diamond cubic Si (Fd-3m), S on Si's site, charge +2 by r2SCAN -> distance from S to Si (the 4 nearest Si) 2.43 Å, stretching force constant between S and Si (the 4 nearest Si) 1.3 eV/Å²
4H-CSi (P6_3mc), S substituting for C, 4H phase, neutral defect on the C h site by r2SCAN -> distance from S to Si (the 3 nearest Si) 2.16 Å, stretching force constant between S and Si (the 3 nearest Si) 9.2 eV/Å², distance from S to Si (the 4th nearest Si) 2.48 Å, stretching force constant between S and Si (the 4th nearest Si) 0.9 eV/Å²